Computed values

We ran revPBE0 on Zn2PbCs2S4 (C2/m) (+0.8% (001) biaxial strain) and found that its calculated minimum direct energy gap is 3.330 eV and its median photon energy of the optical transitions is 7.040 eV. We ran N12-SX on AuS (P21/c) and found that its calculated minimum direct energy gap is 1.276 eV. When BaNa2GeSSe3 (Cm) (-1% biaxial strain in the (001) plane) is calculated with DFT-HSE06, the calculated minimum direct energy gap is 2.823 eV, the hole conductivity effective mass (directional harmonic mean) is 0.973 mₑ, the strain energy is 0.885 meV per atom and the mean in-plane normal stress in the tension-positive convention is -0.534 GPa. We ran DFT-r2SCAN on Ga2InAlCu2Ag2Se4Te4 (C2) (+2% (100) biaxial strain) and found that its calculated minimum direct energy gap is 0.554 eV. We ran HSE06+D3 on C4H12Ag2N4O8Pt (P21/c) (under 0.5 GPa) and found that its calculated minimum direct energy gap is 2.936 eV. We ran DFT-PBEsol on Na2CO3 (P21/m) and found that its calculated minimum direct energy gap is 4.187 eV. We ran r2SCAN+D3(BJ) on C4H12Br6O4Ta2 (P-1) (at 1 GPa) and found that its calculated minimum direct energy gap is 2.872 eV. We ran PBEsol+SOC on BaS (P63/mmc) (shear strain of +4.5% between the [0001] and [11-20] directions) and found that its calculated minimum direct energy gap is 2.067 eV. In experiments on unstrained BaS (NaCl type, Fm-3m), the smallest direct gap is 3.94 eV (single crystal, 2 K, direct gap at X point). When Cs2TeO2F4 (I4/mmm) (under 1 GPa) is calculated with DFT-r2SCAN, the calculated minimum direct energy gap is 3.956 eV. We ran DFT-HSE06 on Li6AsSb (P-6m2) and found that its calculated minimum direct energy gap is 2.224 eV and its hole conductivity effective mass (directional harmonic mean) is 0.407 mₑ. We ran WC on Al2BiLaO6 (P4/mmm) and found that its calculated minimum direct energy gap is 3.239 eV. We ran r2SCANh on SnPbMgTe3 (P3m1) ([0001] axis strained uniaxially by -3%) and found that its calculated minimum direct energy gap is 0.995 eV. We ran PBEsol+D3(BJ) on C16H11BrO (P21/c) and found that its calculated minimum direct energy gap is 2.034 eV. When HfPb4Ba2O8 (I4/mmm) (under 3 GPa) is calculated with N12-SX, the calculated minimum direct energy gap is 1.859 eV. When Ar (Im-3m) (under 2 GPa) is calculated with rVV10, the calculated minimum direct energy gap is 8.622 eV. When Ar (solid, Fm-3m) at ambient pressure is measured, the band gap is 14.16 eV (4.2 K, exciton absorption series limit). When BaO6 (C2/c) is calculated with DFT-HSE06 (remark: doubtful), the calculated minimum direct energy gap is 1.302 eV. When GaInCu2S4 (I-42m) (under 6 GPa) is calculated with DFT-r2SCAN, the calculated minimum direct energy gap is 0.869 eV. When Al6Se5S (P3m1) (under 1.5 GPa) is calculated with rev-vdW-DF2, the calculated minimum direct energy gap is 1.988 eV. When A-type Y2O3 (uniaxial ε_[11-20] = -3%, ε_⊥ = 0) is calculated with B3PW91, the calculated minimum direct energy gap is 6.536 eV. Measurements on unstrained Y2O3 (Ia-3) find a band gap of 5.8 eV. When CO2 phase III is calculated with HSE06+D3, the calculated minimum direct energy gap is 8.759 eV and the hole conductivity effective mass (directional harmonic mean) is 2.993 mₑ. We ran revPBE0 on TiMgF6 (Fm-3m) and found that its calculated minimum direct energy gap is 7.577 eV. When Zn2Sr4N2AsP (Pm) is calculated with DFT-PBEsol, the calculated minimum direct energy gap is 0.959 eV. We ran DFT-HSE06 on PbBa2Te3 (P-3m1) (-2% (0001) biaxial strain) and found that its calculated minimum direct energy gap is 2.453 eV, its hole conductivity effective mass (directional harmonic mean) is 0.609 mₑ, its strain energy is 5.253 meV per atom and its mean in-plane normal stress in the tension-positive convention is -1.000 GPa. When C14H10As4 (P-1) is calculated with HSE06+D3(BJ), the calculated minimum direct energy gap is 1.646 eV.